Calculated properties

a-HfO2 on a-In3GaZn2O8, O atom (bonded to 1 H at 0.98 Å, 1 Ga at 2.11 Å, 1 In at 2.24 Å and 1 Hf at 2.33 Å; bonded to the added H; 1.9 Å into the amorphous In3GaZn2O8 from the interface) at N on O's site with added H (charge +5; spin moment 1 μB; 1.8 Å into the amorphous In3GaZn2O8 from the interface) in a stack
functional: HSE06 ΔSCF
remark: atoms' shifts narrowly missed their lab check; one small model of the interface; the mean of any spin-split line; includes a wider rearrangement of the stack; atoms move off their sites
core-level O 1s binding-energy shift (relative to the mean line inside the amorphous In3GaZn2O8 without the defect): 2.32 eV

(2×1)-reconstructed Si(100) surface with one Si–OH and one Si–H per dimer, all Si–OH on the same side of the row, surface Si atom (bonded to H and 2 Si, and to C of the adsorbate; 1.4 Å below the adsorbate-free surface's top heavy atom) beside reacted HCHO (inserted into a surface Si-Si bond), coverage 0.85 per nm²
functional: r²SCAN ΔSCF on r²SCAN+rVV10 geometries
remark: the surface is metastable, as it has a lower form; other products may be lower
core-level Si 2p3/2 binding energy (from the vacuum level of the adsorbate-free surface, calibrated to one measured line): 104.03 eV
core-level Si 2p3/2 binding-energy shift (relative to the substrate's own line): 0.46 eV
initial-state part of the Si 2p3/2 shift (relative to the substrate's own line): -0.05 eV
final-state (screening) part of the Si 2p3/2 shift (relative to the substrate's own line): 0.51 eV

aqueous cleavage of the Si-O bond of Si-OH at a corner of the cage Si4O6, whose other corners bear H (a cluster model of SiO2) by water, 3 further explicit waters, in pure water, associative path
functional: LC-ωPBE-D3(BJ)/SMD//B3LYP-D4
remark: this method missed its lab check
Gibbs energy of the product complex relative to the separated reactants (25 °C): 15.3 kJ/mol

amorphous In-Ga mixed oxide with a molar In-to-Ga ratio of 2:1, O atom (bonded to 2 In and 1 Ga; 2.53 Å from the defect) at interstitial H (charge -1; as a hydroxyl; nearest metals In at 2.6 Å, In at 2.6 Å, In at 2.8 Å, In at 2.9 Å and In at 3.3 Å)
functional: HSE06 on r²SCAN geometries
remark: such values missed their lab check; a learned potential made the glass; metals trap two of the electrons, and in HSE06 such forms are almost never as stable as charge +1
quadrupole coupling C_Q of ¹⁷O: 4.50 MHz

gaseous SbO2Cl, name: chlorodioxoantimony
functional: binary-encounter-Bethe (BEB) theory on G0W0 levels//ωB97X-D3(BJ)
remark: not checked against measurements
total electron-impact ionization cross section at 100 eV: 9.91 Å²
total electron-impact ionization cross section at 200 eV: 8.04 Å²
total electron-impact ionization cross section at 500 eV: 4.79 Å²
total electron-impact ionization cross section at 1000 eV: 2.92 Å²

reactant complex of the gas-phase oxidative addition Ru(tmm)(CO)2 + PH3 → RuH(PH2)(tmm)(CO)2, singlet; tmm: trimethylenemethane
functional: PW6B95-D3(BJ)//ωB97X-D3(BJ)
remark: not checked against measurements
enthalpy at 298 K relative to the separated reactants: -157.5 kJ/mol

NH3 on Ir(211) at an initial Cp coverage of 1.6 nm⁻², 1.82 nm² cell
functional: r²SCAN+rVV10//rev-vdW-DF2
remark: the same calculation in rev-vdW-DF2 missed its lab check on clean surfaces; the clean surface's cell may differ in width
change in adsorption energy from the clean surface (positive if weaker): 0.28 eV

amorphous In-Ga-Zn oxide (In:Ga:Zn = 1:4:1), O atom (bonded to 1 In and 3 Ga; 3.50 Å from the defect) at interstitial H (charge -1; as a hydroxyl; nearest metals Ga at 2.5 Å, Ga at 2.5 Å, Ga at 2.7 Å, Ga at 2.9 Å and Zn at 2.9 Å)
functional: DFT (r2SCAN)
remark: such values missed their lab check; a learned potential made the glass; metals trap two of the electrons, and in HSE06 such forms are almost never as stable as charge +1; includes a lasting rearrangement of the glass
quadrupole coupling C_Q of ¹⁷O: 3.57 MHz
field-gradient asymmetry η: 0.58

uncharged 180° domain wall in an SnS-type monolayer of Sn2SSe (Sn and S above, Sn and Se below), started on a row with a lower metal, two walls per 6 cells
functional: DFT (PBEsol)
remark: not checked against measurements; the wall may be at a saddle, and functionals differ widely
wall energy (negative if stripes are preferred): 9.08 meV/Å
peak polar displacement between the walls as a share of the uniform layer's: 0.68

pristine Cu2O (111) facet, N atom (bonded to 2 C and Si, and to Cu of the surface) of intact adsorbed SiMe3(NMe2), coverage 0.81 per nm²
functional: HSE06 ΔSCF on r²SCAN+rVV10 geometries
remark: its lab check passed, but had no case like this; another termination may be more stable; the surface is metastable, as it has a lower form
core-level N 1s binding energy (from the vacuum level of the adsorbate-free surface, calibrated to one measured line): 404.94 eV

(101) surface of α-cristobalite SiO2 with 4.9 Q³ silanols/nm², gain peak (mostly the O-H stretch of OH bonded to Si) in the infrared difference spectrum (after less before, reacting groups only, field normal to the surface, 20 cm-1 line width) of the step O-HfCl3* + tBuOH → O-HfCl2(OtBu)* + HCl (earlier: HfCl4 binds at O-H and loses Cl as HCl), 1.6 nm² cell
functional: r²SCAN+rVV10
remark: not checked against measurements; the product may have lower forms
infrared intensity gained (per cell, as that of one line of the same height): 4.7 km/mol

cubic ZnS, complex formed by a Zn vacancy and a Na-on-Zn substitution, in its lowest form at each charge
functional: hybrid DFT (HSE06)
remark: not checked against measurements
lowest principal value of the elastic dipole (positive if it expands the crystal) (charge -1, Fermi level at the valence band top): -4.9 eV
middle principal value of the elastic dipole (positive if it expands the crystal) (charge -1, Fermi level at the valence band top): 4.8 eV
highest principal value of the elastic dipole (positive if it expands the crystal) (charge -1, Fermi level at the valence band top): 6.8 eV

a single W adatom on Au(111) under 1.5% of biaxial compression
functional: r²SCAN+rVV10
remark: the adatom is metastable, as it's lower once it enters or rearranges the surface
energy change on exchange with a surface atom: -2.411 eV

baddeleyite (ZrO2), Ba-on-Zr substitution, net spin 1 μB at charge -1 and 0 μB at charge -2
functional: HISS
remark: one charge is never the lowest (negative U); the host also self-traps holes; such barriers missed their lab check, and real ones can be far lower
Marcus capture barrier (hole capture at charge -2): 0.02 eV

Sn adatom defect on a suspended 1T-PtSe2 monolayer
functional: rev-vdW-DF2
remark: depends on the cell's size; not checked against measurements
formation energy when neutral (from α-Sn): 1.03 eV

uncovered (111) face of copper, C atom (in C2H6Al; bonded to 3 H and Al; one of 2 alike) of the adsorbed product of the step AlHMe2 → AlMe2* + H*, coverage 1.14 per nm²
functional: RPBE ΔSCF on r²SCAN+rVV10 geometries
remark: not checked against measurements; the product may have lower forms
core-level C 1s binding-energy shift (relative to C bonded to 3 H and Al in gaseous AlHMe2, after adding the adsorbate-free surface's work function): -1.93 eV

monoclinic HfO2(001) slab supported on non-crystalline SiO2, Hf atom (bonded to 5 O at 1.89 to 2.25 Å and 1 H at 2.01 Å; bonded to the added H; 1.2 Å into the monoclinic HfO2 from the interface) at interstitial H (charge -1; 0.4 Å into the monoclinic HfO2 from the interface) in a stack
functional: HSE06 ΔSCF
remark: atoms' shifts narrowly missed their lab check; one small model of the interface; the frozen core made Hf's shifts 21% too large in test molecules
core-level Hf 4f binding-energy shift (relative to the same atom without the defect): -0.62 eV

alpha-Al2O3, complex formed by an O vacancy and an Y-on-Al substitution, in its lowest form at each charge
functional: DFT (r2SCAN)
remark: the supercell may bias an open shell's anisotropy; not checked against measurements
slope of the formation energy with tensile biaxial strain in the (001) plane (charge +1, Fermi level at the valence band top): -249 meV/%
slope of the formation energy with tensile strain under uniaxial stress along [100] (charge +1, Fermi level at the valence band top, minimum over orientations): -104 meV/%
slope of the formation energy with tensile strain under uniaxial stress along [100] (charge +1, Fermi level at the valence band top, maximum over orientations): -65 meV/%

gas-phase dissociation InMe(OtBu) → InMe + OtBu
functional: CCSD(T)//ωB97X-D3(BJ)
remark: not checked against measurements
bond dissociation energy at 0 K: 2.01 eV

ZrCl4 adsorbed on bare Ni(100), coverage 1.04 per nm², intact
functional: vdW-DF2
shortest bond from adsorbate Zr to surface Ni: 2.36 Å

gas-phase protolysis Rh(C2H4)2Cp + CH3C(O)OH → Rh(CH3C(O)O)(C2H4)2 + CpH
functional: transition-state theory with Eckart tunneling on PW6B95-D3(BJ)//ωB97X-D3(BJ)
remark: the same calculation in ωB97M-V missed its lab check on rates; part of the path wasn't followed, so the barrier may be higher
log10 of the rate constant in cm³ molecule⁻¹ s⁻¹ (100 °C, high-pressure limit): -30.9
log10 of the rate constant in cm³ molecule⁻¹ s⁻¹ (200 °C, high-pressure limit): -27.8
log10 of the rate constant in cm³ molecule⁻¹ s⁻¹ (300 °C, high-pressure limit): -25.7
log10 of the rate constant in cm³ molecule⁻¹ s⁻¹ (400 °C, high-pressure limit): -24.1

C (Fd-3m), Pd on C's site, charge -2, spin 1, about C3v symmetry, nucleus: C with 3 C at 1.47 to 1.49 Å and 1 Pd at 1.88 Å, 1.88 Å from the atom with the most spin, mean of 3 alike
functional: DD-PBE0 on HSE06 geometries
isotropic ¹³C hyperfine coupling a: 15.1 MHz
axial ¹³C hyperfine coupling b (A∥ = a + 2b): 15.5 MHz
net spin on the atom (in its Voronoi cell): 0.252 electrons

bare AlN(10-10), band of the antisymmetric C-H stretch of CH3 bonded to N (mixed with the C-H stretch of CH3 bonded to N; the 3rd highest in wavenumber of 3 such; 2 modes per cell) at the reacting site after the step Hf(NMe2)4 → Hf(NMe2)3* + NMe2*, 0.9 nm² cell
functional: DFT (PBEsol)
remark: the product may have lower forms
harmonic wavenumber (intensity-weighted mean): 2879 cm-1

Si2H6 on Ni/Si-terminated NiSi(111) in the presence of preadsorbed PF3 (2.6 × 10¹⁴ cm⁻²), 1.16 nm² cell
functional: rev-vdW-DF2
longest Si-H bond length within the adsorbate: 1.51 Å
Si-Si bond length within the adsorbate: 2.35 Å